Mg2CdZn3O6 [Cm], Li substituting for Mg (site 2 of 2), 1 in 6
functional: r2SCAN+D3(BJ)-ATM+SOC
remark: doubtful: it includes the strain energy of another functional's geometry
substitution energy: 3.55 eV

MoSi<sub>3</sub>C<sub>4</sub> [P3m1, #156], substitutional Al impurity at the Si site (Al<sub>Si</sub>) (site 3 of 3), 1 of 12 replaced
functional: r2SCAN+SOC
remark: doubtful: it includes the strain energy of another functional's geometry
substitution energy: 0.81 eV

CuAu-ordered GaSb<sub>0.5</sub>As<sub>0.5</sub>, substitutional S impurity at the Sb site (S<sub>Sb</sub>), 1 of 8 replaced
functional: PBE+D3(BJ)
remark: doubtful: it includes the strain energy of another functional's geometry
substitution energy: -0.49 eV

HfSeS [P-3m1], I substituting for Se (site 1 of 2), 1 in 16
functional: MACE-MPA-0 (machine-learned potential)
remark: doubtful: it includes the strain energy of another functional's geometry
substitution energy: 0.23 eV